{"compound": "TiNi6As", "space_group": "P4/mmm, #123", "system": "at the lattice parameters of TiNi6Sb", "method": "r²SCAN", "density of states within about 0.2 eV of the Fermi energy [states/eV per atom]": 0.599}
{"compound": "InAlO3", "space_group": "R3c", "system": "-0.5% biaxial strain in the (0001) plane", "method": "SCAN", "computed E_g [eV]": 3.12}